Computed values

[ωB97M-V//r2SCAN+rVV10] methylated amorphous SiO2 (a model of SiOCH), with 2.8 Si-CH3 and 1.4 OH per nm², carrying the product of O-H* + Ru(C6H6)(chd) → O-Ru(C6H6)(chd·H)*, reaction Ru(C6H6)(chd·H)* + H2 → RuH(C6H6)* + chd·H2, in-plane cell area 1.45 nm² (remark: not checked against measurements; a lower path may exist; an unconfirmed saddle; one patch of a glass that a learned potential made; the saddle may be that of another motion; the slab may have a lower form): ETS − EIS, with the adsorbed state as initial state (IS) = 1.66 eV, transition-state energy relative to the separated reactants = 1.57 eV
[ωB97M-V//r2SCAN+rVV10] H-terminated Si(100)-(2×1), one H per surface dimer atom, reaction Si-H* + SiCl4 → Si-Cl* + SiHCl3, in-plane cell area 1.18 nm² (remark: r2SCAN+rVV10 missed its lab check on barriers): ETS − EIS, with the adsorbed state as initial state (IS) = 1.77 eV, transition-state energy relative to the separated reactants = 1.37 eV
[HSE06-D3(BJ)//r2SCAN+rVV10] non-crystalline Si3N4 with 4.3 surface NH2 and 4.3 surface NH per square nanometer, reaction N-H* + Si(nPr)Cl3 → N-Si(nPr)Cl2* + HCl (Si(nPr)Cl3 = trichloro(propyl)silane), in-plane cell area 1.16 nm² (remark: r2SCAN+rVV10 missed its lab check on barriers; its edge-sharing tetrahedra may be unusually reactive; one patch of a glass that a learned potential made; the slab has a lower form): ETS − EIS, with the adsorbed state as initial state (IS) = 0.49 eV, transition-state energy relative to the separated reactants = -0.35 eV
[RPBE//r2SCAN+rVV10] O-covered TiN(111) (1 ML O in the sites the next N layer would occupy), 1/3 of the O carrying H, reaction pyridine → C5H4N* + H* (by C-H scission), in-plane cell area 0.93 nm² (remark: r2SCAN+rVV10 missed its lab check on barriers; from a constrained structure, not a true saddle): ETS − EIS, with the adsorbed state as initial state (IS) = 3.97 eV, transition-state energy relative to the separated reactants = 3.90 eV